compound & space group & system & functional & ΔE$_{f}$ [eV atom⁻¹] \\
\hline
BaCoRhAsP & C222 & 2 + 2 superlattice & PBEsol & -0.81 \\